First-principles data

| Compound | Space group | System | Functional | Remark | Result |
|---|---|---|---|---|---|
| Bi₃Ga₅O₁₂ | Ia-3d | N atom occupying an O lattice site (N_O), Δμ at the growth limit of lowest defect ΔH_f | r2SCAN with HSE06 band edges | - | E_form at the VBM (q = 0) 3.38 eV; E_form at the VBM (q = -1) 4.45 eV |
| La2YRhO6 | P21/c | Y vacancy | DD-RSH-CAM | - | E(-2/-3) - E_VBM 1.48 eV; E_CBM - E(-2/-3) 3.46 eV |
| Ba2La2CoTe2O12 | R-3 | (01-15) surface, ending in LaO2 over Ba, from the bulk band edges | r2SCAN+U | - | ionization energy 4.98 eV |
| YAl₃N₄ | Cm | Mg atom occupying an Al lattice site (Mg_Al), at (0.75, 0, 0.41), Wyckoff 2a | r2SCAN with HSE06 band edges | further charges may be stable | E(+1/-1) - E_VBM 0.91 eV; E_CBM - E(+1/-1) 2.80 eV |
| Cd3ZnS4 | P-43m | Li on Zn's site | r2SCAN with HSE06 band edges | - | PL FWHM (300 K, electron capture, initial charge 0) 0.46 eV |
| Zr₃RuO | Cmcm | (001)-oriented surface, terminated by half a layer of O, with Zr beneath | r²SCAN | - | surface energy 1.74 J/m2 |
| Ba₃ZnON₂ | P4/mmm | C atom occupying an O lattice site (C_O) | r2SCAN with HSE06 band edges | further charges may be stable | E(0/-1) - E_VBM 0.59 eV; E_CBM - E(0/-1) 0.70 eV |
| PaCl₄ | I4₁/amd | (112)-oriented surface, Cl-terminated, with Cl and Pa beneath | r2SCAN+rVV10 | - | site-projected magnetic moment of the outermost Pa atoms 0.89 Bohr magnetons |
| D88 Ti₅Si₃ | - | dilute Ca impurity | r²SCAN | it replaces Ti | solution enthalpy at the solid solubility limit 1.69 eV; ΔV on adding the solute 11.3 Å³ per solute atom |
| Ag₂TiO₃ | C2/c | (110)-oriented surface, terminated by half a layer of Ag, with O beneath | r²SCAN | - | Ag surface-atom displacement along the outward normal, referenced to the slab center -0.36 angstrom |
| LaTi0.5Y0.5O3 | Pnma | random alloy | r2SCAN+U | - | mean absolute spin magnetic moment within Ti atomic spheres 0.67 Bohr magnetons |
| α-GaN | - | H–F complex (Hᵢ–F_N) | r²SCAN | - | binding energy of the complex (F_N⁺² + Hᵢ⁺¹ ⇌ (F_N-Hᵢ)⁺³, positive = bound) -0.79 eV; binding energy of the complex (F_N⁰ + Hᵢ⁺¹ ⇌ (F_N-Hᵢ)⁺¹, positive = bound) 2.25 eV |